DFT results

## Ba2 Sb4 Si1 (space group P-1)
Boltzmann equation in r2SCAN results
share of the lattice thermal conductivity that is tunnelling between modes at 300 K by the Boltzmann equation in r2SCAN: 8.26 %
mean width of the phonons, as a share of their frequency, at 300 K by the Boltzmann equation in r2SCAN: 1.82 %